Calculated properties

Crystal; Case; Method; Remark; Result
regular As-As bond near the Al2O3/As-terminated In0.5Ga0.5As(001) interface; 1.2 Å into the In0.5Ga0.5As from interface 2, the lower As-terminated (001) face of In0.5Ga0.5As against Al2O3, at a site bonded to 1 Al + 1 As + 1 Ga + 1 In; HISS; "one site in one model; shallow levels aren't counted; a lower state of another sort isn't counted"; stable charge across the gap of In0.5Ga0.5As 0.00 e
initially clean GaN(10-10) with 1.0 adsorbed HCl molecules per nm²; surface unit cell of 0.99 nm²; r2SCAN+rVV10; from a provisional projection; "mean ICOHP of the intact back bonds to N before the modification (surface Ga bonded to 1 Cl of the added atoms) -6.69 eV; mean ICOHP of the intact back bonds to N after the modification (surface Ga bonded to 1 Cl of the added atoms) -5.44 eV"
CH3OH* dissociation to CH3O* + H* on F/Mo(110) with 10.7 F atoms/nm²; 1.12 nm² surface supercell; harmonic transition-state theory on rev-vdW-DF2; "this method missed its lab check on clean surfaces' barriers; the layer has a lower arrangement that the search missed; the barrier may be too high, as the path starts above the reactants' lowest state; counts from the reactant's rearranged layer; the top may be too high, as its layer is in a higher form than the reactant's; any barrier to entering the layer is left out"; log10 of the reaction probability per collision from the gas (300 °C, if the layer doesn't block it) -0.6
gas-phase abstraction from Ga(CH3)3 by CH3 to form Ga(CH2)(CH3)2 and CH4; -; ωB97M-V//ωB97X-D3(BJ); this method missed its lab check on activation energies; activation enthalpy at 298 K (from separated reactants, doublet path) 48.5 kJ/mol
HCN adsorbed on Si-terminated TaSi2(10-12); -; optB88-vdW//rev-vdW-DF2; the same calculation in rev-vdW-DF2 missed its lab check; "adsorption energy (negative if bound) -2.03 eV; formation energy (against CH4(g), NH3(g) and H2(g)) 1.07 eV"
Zn(N(CH3)2)(C2H5) adsorbed on W(110); -; rev-vdW-DF2; some starts fell apart, so it may be short-lived; "shortest bond from adsorbate Zn to surface W 2.63 Å; shortest bond from adsorbate N to surface W 2.13 Å; Zn-C bond length within the adsorbate 1.99 Å; C-C bond length within the adsorbate 1.53 Å; Zn-N bond length within the adsorbate 2.11 Å; C-N bond length within the adsorbate 1.47 Å"
gaseous GaMe(OEt)⁻; anion of: ethoxo(methyl)gallium; ωB97M-V//ωB97X-D3(BJ); -; ground-state spin multiplicity 1
H interstitial in low-density amorphous InGaZnO4 (5.53 g/cm³); averaged over sites; hybrid DFT (HSE06); "a learned potential made the glass; probably too shallow; leaves out levels buried in the valence band, so may be too shallow"; filled Kohn-Sham level of H relative to the conduction band minimum (charge -1) -2.06 eV